Task: estimate the rVV10 result for PtZrTiS$_6$ [P3m1].
Answer: E$_f$ -1.2 eV/atom